When a Ptᵢ center in alpha-quartz silica (in its lowest form at each charge) is calculated with r²SCAN (remark: not checked against measurements), the transition level above valence band (+2/+1) is 1.05 eV, the pressure coefficient of the transition level's height above the valence band (+2/+1) is 22 meV/GPa and the pressure coefficient of the transition level's depth below the conduction band (+2/+1) is 71 meV/GPa. We ran HSE06 on r²SCAN geometries on an O atom (bonded to 3 In and 1 Ga; 3.06 Å from the defect) at interstitial H (charge -1; as H on metal; nearest metals In at 1.7 Å, In at 2.1 Å, Zn at 2.5 Å, In at 3.2 Å and In at 3.4 Å) in amorphous In-Ga-Zn oxide (In:Ga:Zn = 2:1:1) (remark: such values missed their lab check; a learned potential made the glass; usually not the lowest form at this charge; includes a lasting rearrangement of the glass) and found that its quadrupole coupling C_Q of ¹⁷O is 3.28 MHz. We ran RPBE//r²SCAN+rVV10 on the etch step *ReO2 + *O → ReO3(g) (the Re is an adatom, and takes O from the terrace) on (0001) surface of rhenium carrying 8.6 O per nm² on the terrace (1.05 nm² cell) (remark: not checked against measurements; a higher saddle may lie on the way; the open-shell product is less sure) and found that its overall barrier (largest rise from any state to a later one, desorption included) is 2.81 eV. When ZnMe2 adsorbed on bare Ru(0001) (coverage 0.99 per nm², intact) is calculated with r²SCAN+rVV10 (remark: at best metastable, as a reacted form is lower in r2SCAN+rVV10), the net Bader charge on the adsorbate is 0.00 e and the work function change on adsorption is -0.73 eV. We ran GGA-PBEsol on Σ5 [001] symmetric tilt GB with (210) boundary plane in fcc Al (remark: not checked against measurements) and found that its work of separation is 1.81 J/m². We ran B3LYP-D4/C-PCM on the oxidative attack of peracetic acid on the Si–Sn bond of SiH₃–SnH₃ (a cluster mimicking SiGeSn) in aqueous medium (3 further explicit waters, etchant at 1 mol/L, one-step oxidation) (remark: this method missed its lab check) and found that its Gibbs energy rise at 25 °C (between the two points that set ωB97M-V's barrier) is 97.9 kJ/mol. When CH₃C(O)CCCH₂ adsorbed on Ru/Si-terminated CsCl-type RuSi(110) is calculated with RPBE//rev-vdW-DF2 (remark: the same calculation in rev-vdW-DF2 missed its lab check), the formation energy (against CH4(g), H2O(g) and H2(g)) is 7.46 eV. When a freestanding 0.63 nm (100) film of cubic molybdenum in Im3̄m, #229 (4 atomic layers, with 10.1 Cl atoms/nm² adsorbed in an ordered layer on the top face, 300 K, current along [011]) is calculated with r²SCAN (remark: not checked against measurements; the adsorbed atoms are so close that they probably repel and overlap), the ballistic conductance per width is 5.35 G₀/nm, the ballistic conductance per cross-sectional area is 0.657 ×10¹⁵ S/m², the ratio to the bulk's ballistic conductance per area is 0.571 and the ratio to the bulk's conductivity (at the same constant relaxation time) is 0.343. When the decomposition of surface-bound Al(C₂H₅)I to surface-bound AlI and C₂H₅ on aluminum-terminated Al₃Ta(110) is calculated with rev-vdW-DF2 (remark: this method missed its lab check; the saddle has no imaginary mode on a rigid slab), the activation barrier from the adsorbed reactant is 0.82 eV. We ran HSE06 on r²SCAN geometries on an O vacancy holding one H (charge 0; as H on metal; the missing O was bonded to 3 Ga; nearest metals Ga at 1.6 Å, Ga at 2.1 Å, Ga at 2.1 Å, Zn at 3.4 Å and Ga at 3.5 Å) in amorphous oxide of Ga and Zn in the atomic ratio 2:1 (remark: not checked against measurements; a learned potential made the glass; this form is never the stable one in HSE06) and found that its standard deviation of the whole ESR pattern from In, Ga and H hyperfine splittings is 67.3 mT, its standard deviation of the whole ESR pattern from In, Ga and H hyperfine splittings (without the nucleus that adds most) is 51.6 mT and its participation ratio of the spin (as a share of a cell of about 170 atoms) is 0.050. When CO adsorbed on Si(111) with monolayer CH₃ termination of the top Si atoms (coverage 0.87 per nm², intact) is calculated with r²SCAN+rVV10, the deformation energy of the surface is 0.00 eV, the deformation energy of the adsorbate is 0.00 eV, the interaction energy of the deformed adsorbate and surface is -0.10 eV, the nonlocal dispersion term of the adsorption energy is -0.07 eV, the zero-point energy change on adsorption is 0.01 eV and the highest harmonic wavenumber of the adsorbate is 2188 cm-1. We ran HSE on a vacancy of N in beta-Si3N4 in P63/m (charge 0, spin 1/2, on the N site with 3 Si at a mean 1.73 Å, about Cs symmetry, nucleus: N with 3 Si at 1.73 Å, 4.37 Å from the atom with the most spin, mean of 2 alike) and found that its principal ¹⁴N hyperfine value (smallest in size) is 1.88 MHz, its principal ¹⁴N hyperfine value (middle in size) is 1.89 MHz, its principal ¹⁴N hyperfine value (largest in size) is 2.67 MHz and its core-polarization part of the isotropic ¹⁴N hyperfine coupling is -0.19 MHz. When an isolated pair of neutral Zr and Sb atoms (lowest electronic state found, classical scattering by the repulsive part of the potential, by centre-of-mass energy) is calculated with scalar-relativistic r²SCAN (remark: not checked against measurements), the momentum-transfer cross section (at 100 eV) is 5.49 Å², the momentum-transfer cross section (at 300 eV) is 3.41 Å², the momentum-transfer cross section (at 1000 eV) is 1.87 Å² and the momentum-transfer cross section (at 3000 eV) is 1.01 Å². We ran CCSD(T)//ωB97X-D3(BJ) on the gas-phase dissociative electron attachment e⁻ + Si(NMe2)(OEt) → Si(OEt)⁻ + NMe2 (remark: not checked against measurements) and found that its thermochemical threshold energy at 0 K is 3.57 eV. When Ta-doped anatase TiO₂ (4 Ta on Ti sites and 1 Ti vacancy per 16 formula units) (lowest arrangement found, stress-free, space group C2, the ideal anatase cell's axes a ≤ b, single domain at 0 K and fixed strain) is calculated with LDA (remark: the same calculation in r2SCAN+rVV10 missed its lab check; functionals disagree over twofold along one direction; functionals disagree on whether it's polar; the cell is polar, so this may be a frozen ferroelectric's response), the mean static permittivity is 55.6, the static permittivity along a is 71.7, the static permittivity along b is 71.7 and the static permittivity along c is 23.6. We ran LAK on r²SCAN geometries on an O atom (neighbours Ga at 1.90 Å (which has 3 O), Zn at 1.93 Å (4 O), Zn at 1.99 Å (4 O), Zn at 2.28 Å (5 O); 2.73 Å from the defect) at an O vacancy (charge +1; the missing O was bonded to 2 Ga and 1 Zn; nearest metals Ga at 1.8 Å, Zn at 2.2 Å, Ga at 2.3 Å, Zn at 3.1 Å and Ga at 3.1 Å) in amorphous In-Ga-Zn oxide (In:Ga:Zn = 1:3:6) (remark: a learned potential made the glass; it may ionize in a larger cell; this form is never the stable one in HSE06) and found that its net s spin on the atom (in its PAW sphere) is 0.008 electrons and its net p spin on the atom (in its PAW sphere) is 0.060 electrons.